Computed values

1. HfSSe, atomically thin sheet: DFT (LDA) ionization energy 5.82 eV
2. MgZnCl4, sheet: hybrid DFT (HSE06) ionization energy 8.86 eV
3. gallium monosulfide, atomically thin sheet: DFT-PBE ionization energy 6.24 eV
4. ordered GaSe$_{0.75}$S$_{0.25}$, atomically thin sheet, isotropic in-plane strain of +0.5%: SCAN ionization energy 6.18 eV
5. ordered WSe$_{1.5}$S$_{0.5}$, atomically thin sheet: WC ionization energy 5.28 eV
6. stannous oxide, atomically thin sheet, uniaxial strain ε$_{xx}$ = +1.5%, x ∥ shortest lattice vector: MS2 ionization energy 5.75 eV
7. WSSe, atomically thin sheet: DFT (r2SCAN) (remark: doubtful) ionization energy 5.29 eV
8. SnCdSSe, atomically thin sheet: AM05 (remark: doubtful) ionization energy 3.96 eV
9. In2TeSe, sheet, +0.75% biaxial strain in its plane: HSEsol (remark: doubtful: the step to a band edge, which was taken from another method's bands, may not hold here) ionization energy 5.99 eV
10. In$_5$GaSe$_6$, atomically thin sheet: TPSS (remark: doubtful) ionization energy 6.02 eV
11. In$_5$GaTe$_2$Se$_4$, atomically thin sheet, isotropic in-plane strain of -3%: LAK (remark: doubtful) ionization energy 5.34 eV
12. HfZrSeS$_3$O$_2$, atomically thin sheet, isotropic in-plane strain of +2%: DFT-PBEsol (remark: doubtful) ionization energy 5.40 eV
13. bismuth triselenide, atomically thin sheet: DFT (LDA) ionization energy 5.96 eV
14. indium(II) telluride, atomically thin sheet: HSE06@PBE ionization energy 5.79 eV
15. antimony tritelluride, atomically thin sheet, +1% in-plane uniaxial strain perpendicular to the shortest lattice vector: DFT (LDA) ionization energy 5.02 eV
16. ordered WSe$_{0.5}$Te$_{1.5}$, atomically thin sheet: DFT (r2SCAN) (remark: doubtful) ionization energy 4.78 eV
17. platinum(IV) selenide, atomically thin sheet, isotropic in-plane strain of +2%: DFT (r2SCAN) ionization energy 5.97 eV
18. SnGeS4, sheet, +2% uniaxial strain in its plane, at right angles to a shortest lattice vector: DFT-PBE ionization energy 6.54 eV
19. Sb4SSe3Te2, sheet: DFT-PBE ionization energy 5.17 eV
20. GeSb$_2$Se$_4$, atomically thin sheet: revTPSS (remark: doubtful) ionization energy 4.81 eV
21. BiSbS$_3$, atomically thin sheet: DFT-PBEsol (remark: doubtful) ionization energy 6.03 eV
22. indium trichloride, atomically thin sheet: DFT-PBEsol ionization energy 8.13 eV
23. Ge4Te3Se, sheet: DFT (LDA) ionization energy 4.62 eV
24. AuHO$_2$, atomically thin sheet, uniaxial strain ε$_{xx}$ = +1.5%, x ∥ shortest lattice vector: DFT-PBEsol (remark: doubtful) ionization energy 6.44 eV